formula	system	functional	remark	result
elementary step CCHCHCC* + * → CHCC* + CHC* on Ru(10-15)	-	optB88-vdW//rev-vdW-DF2	the same calculation in rev-vdW-DF2 missed its lab check	forward barrier Ea,fwd, referenced to the adsorbed reactant 1.07 eV
α-cristobalite SiO2(101) surface with 4.9 NH2/nm²	band of the scissor of NH2 bonded to Hf and Si (one mode per cell) at the reacting site after the step N-H* + Hf(NEtMe)4 → N-Hf(NEtMe)3* + HNEtMe, cell area 1.6 nm²	r2SCAN+rVV10	not checked against measurements; one of several forms of this termination; the product may have lower forms	IIR per cell (E ⊥ surface) 12 km/mol
two-atom system of uncharged Li and Pb in free space	lowest-energy electronic solution found, head-on encounter, energy as ECM	scalar-relativistic LDA	not checked against measurements; lacks spin-orbit coupling, which matters here	apsis of the collision at 1 eV 1.776 angstrom; apsis of the collision at 3 eV 1.626 angstrom; apsis of the collision at 10 eV 1.346 angstrom; apsis of the collision at 30 eV 1.071 angstrom; apsis of the collision at 100 eV 0.795 angstrom
amorphous InGaZnO4	O atom (bonded to 2 In and 2 Zn; 2.68 Å from the defect) at interstitial H (charge -1; as H on metal; nearest metals Zn at 1.7 Å, In at 1.8 Å, Zn at 2.8 Å, In at 2.8 Å and Ga at 2.9 Å)	HSE06 on r2SCAN geometries	such values missed their lab check; a learned potential made the glass; usually not the lowest form at this charge	NQCC C_Q for ¹⁷O 3.60 MHz